Simulation summary

crystal	symmetry	theory	result
LaVF5	C2/c	r2SCAN+U	volume 16.9 Å³ per atom
trigonal SiBiP	P3m1	r2SCAN+rVV10	states at the Fermi level per eV per atom of its element (Si 3p) 0.012; states at the Fermi level per eV per atom of its element (Bi 6s) 0.019; states at the Fermi level per eV per atom of its element (Bi 6p) 0.37; states at the Fermi level per eV per atom of its element (P 3p) 0.024
tetragonal intermetallic Ti4WIr5	P4/mmm	r²SCAN	plasma frequency 5.38 eV; rms Fermi velocity 4.56 ×10⁵ m/s; resistivity times mean free path 8.73 ×10⁻¹⁶ Ω m²; lowest plasma frequency 4.93 eV; highest plasma frequency 5.59 eV; resistivity times mean free path along best axis 7.73 ×10⁻¹⁶ Ω m²
orthorhombic Ba3H5Br	Cmcm	r²SCAN	hole mass (along a) 0.64 m_e; hole mass (along c) 0.98 m_e; hole mass (along b) 4.9 m_e
AgBiSn2Se4	P2/m	r2SCAN+rVV10	states at the Fermi level 0.085 per eV per atom
hexagonal indium manganite (MnInO3)	P63/mmc	r2SCAN+U	bulk over shear modulus 2.70; longitudinal sound speed 6.73 km/s; transverse sound speed 3.35 km/s; mean sound speed 3.76 km/s; Debye temperature 494 K; minimum lattice thermal conductivity 1.5 W/(m K)
SrPtAl	P213	r²SCAN	interband ε2 (3 eV) 8.3; interband ε2 (5 eV) 3.9
orthorhombic strontium nickel silicide (SrNi2Si2)	Fddd	r²SCAN	permittivity at 633 nm (ε1) -3.8; permittivity at 633 nm (ε2) 6.4
C38H24Co2N6O10	P-1	r2SCAN+rVV10	elastic constant (C44) 26.1 GPa; elastic constant (C55) 19.2 GPa; elastic constant (C66) 6.6 GPa; elastic constant (C14) 4.1 GPa; elastic constant (C15) 6.0 GPa; elastic constant (C16) 1.4 GPa
monoclinic cesium cadmium neptunium sulfide (Cs2CdNp3S8)	Cm	HSE06	calculated band gap 2.33 eV
monoclinic intermetallic Ca2In3Sn4	C2/m	r²SCAN	reflectance (450 nm) 76 %; reflectance (550 nm) 76 %; reflectance (633 nm) 76 %; reflectance (650 nm) 76 %
rhombohedral rubidium mercury bromide (Rb6HgBr8)	R-3	r2SCAN+rVV10	mean Bader charge (Rb) 0.84 e; mean Bader charge (Hg) 0.78 e; mean Bader charge (Br) -0.73 e